Crystal & Space group & Case & Theory & Remark & Result \\
\hline
dissociation of adsorbed Al(CH$_{3}$CH(CH$_{2}$)CH$_{3}$) into adsorbed Al and adsorbed CH$_{3}$CH(CH$_{2}$)CH$_{3}$ on the Al-terminated Al$_{3}$Ti(110) surface & - & - & harmonic transition-state theory on rev-vdW-DF2 & this method missed its lab check on barriers & log10 of the forward rate coefficient in s⁻¹ at 200 °C 1.5; log10 of the forward rate coefficient in s⁻¹ at 300 °C 3.4; log10 of the forward rate coefficient in s⁻¹ at 400 °C 4.8; log10 of the reverse rate constant in s⁻¹ at 300 °C, per site at unit coverages 7.7 \\
the aqueous cleavage of the Ti-N bond of Ti(OH)3-NHTi(OH)3 (a cluster model of the oxidised surface of a nitride of Ti) by water & - & 3 further explicit waters, in pure water, hydrolysis & r2SCAN-D4/SMD//B3LYP-D4 & this method missed its lab check; includes the metal's uptake of water; the metal may hold too few waters; forms with a further bridge, which can be much lower, were left out & G$_{rel}$ of the reactant complex (RC) at 25 °C, with the infinitely separated reactants set to zero -24.7 kJ/mol; free energy barrier to Ti–N bond breaking measured from the isolated reactants at 25 °C -7.7 kJ/mol; ΔG(separated reactants → product complex) at 25 °C -62.8 kJ/mol \\
aqueous-phase Ge–Si bond scission by OH⁻ in the Ge(OSiH$_{3}$)(SiH$_{3}$)$_{2}$-SiH$_{3}$ model cluster for SiGe under native oxide & - & plus 3 explicit H2O, etchant conc. 1 M, proceeding associatively & LC-ωPBE-D3(BJ)/SMD//B3LYP-D4 & this method missed its lab check; the change with temperature is unreliable; rough, as its top isn't a saddle; ωB97M-V's barriers for Ge and SiGe are far above those from measured etch rates & common logarithm of the transition-state theory (TST) rate per bond per second in 1 molar etchant at 80 °C -5.5 \\
Ta & Im-3m & Sn migration by the vacancy mechanism, path: the lowest for long-range travel, on Ta's site, paired with a vacancy of Ta & DFT-r2SCAN & - & migration energy 1.01 eV \\
amorphous Si:H at 10 at.% H concentration (cell composition H$_{12}$Si$_{108}$) & - & reaction Si-Si + H2O → Si-OH + H-Si of one molecule with one Si-Si bond, at one 2.35 Å bond picked as typical, with the attacked Si bonded to 4 Si, and the leaving Si to 4 Si at angles of 98°, 100° and 102° to the bond, before the molecule comes & r2SCAN+rVV10 & a learned potential made the glass & net Bader charge of the silicon atom under attack 0.03 e; QTAIM charge of the leaving Si atom 0.05 e \\
NiSi & Pnma & interstitial N atom & RPBE & not checked against measurements & formation energy relative to the most stable N site in the extreme Ni-rich limit, where a native defect has zero formation energy 0.00 eV; formation energy relative to the most stable N site in the extreme Si-rich limit, where a native defect has zero formation energy 1.62 eV; E$_{f}$ − E$_{f}$,min for N sites at mid-range chemical potentials 0.68 eV \\
AlN(0001) with NH$_{3}$ adsorbed on a quarter of the first-layer Al atoms and NH$_{2}$ on all the others & - & Cl atom (bonded to Al; accepting an H bond from N) of intact adsorbed AlMe2Cl, coverage 1.00 × 10¹⁴ cm⁻² & HSE06 ΔSCF on r2SCAN+rVV10 geometries & not checked against measurements; the slab has an unscreened polarization field & core-level Cl 2p3/2 binding-energy shift (relative to Cl bonded to Al in gaseous AlMe2Cl) -2.92 eV \\
a rearranged form of amorphous Si3N4 with F and NH, after replacing 3.4 N per nm² by 3 F each & - & 1.16 nm² cell & r2SCAN+rVV10 & a rebuilt layer, which a real surface needn't reach; one patch of a glass that a learned potential made & pre-modification mean Bader charge of surface Si that becomes bonded to 1 added F 3.22 e; avg. Bader partial charge, surface Si carrying 1 added F, after modification 3.27 e; initial mean bond distance to back-bonded N neighbours, intact bonds, for surface Si that takes up 1 added F 1.745 angstrom; ⟨d(Si–N)⟩ of the intact back bonds after modification for surface Si bonded to 1 of the added F atoms 1.751 angstrom \\
gaseous WO2Et2 & - & name: diethyldioxotungsten & ωB97M-V without VV10//ωB97X-D3(BJ) & - & dipole moment μ 4.39 D \\
Pt$_{2}$CuIn & P4/mmm & r2SCAN-optimized geometry & DFT-PBEsol & - & v$_{F}$ (Fermi-surface average) 7.88 ×10⁵ m/s \\
W & Im$\bar{3}$m & freestanding [110]-oriented nanowire, 0.43 nm in diameter,, 4 atoms per unit cell, T = 300 K, transport along the wire axis & DFT-r2SCAN & not checked against measurements & ballistic conductance for a Fermi level shift of -0.2 eV 3.01 G₀; ballistic conductance for a Fermi level shift of -0.1 eV 3.00 G₀; ballistic conductance for a Fermi level shift of +0.1 eV 2.99 G₀; ballistic conductance for a Fermi level shift of +0.2 eV 2.95 G₀ \\
Ru(0001) with one hcp-bound O atom per four top-layer Ru atoms (2×2 periodicity) & - & surface Ru atom (bonded to 9 Ru, and to F of the adsorbate; 1.2 Å below the adsorbate-free surface's top heavy atom) beside intact adsorbed ClF3, coverage 0.99 × 10¹⁴ cm⁻² & RPBE ΔSCF on r2SCAN+rVV10 geometries & its lab check passed, but had no case like this; partly dissociated, with a bond stretched by over 18%; at best metastable, as a reacted form is lower & Ru 3d5/2 core-electron binding energy (CEBE) from E$_{F}$ on a scale anchored to one measured line 279.85 eV; Ru 3d5/2 relative binding energy (substrate line set to zero) -0.15 eV \\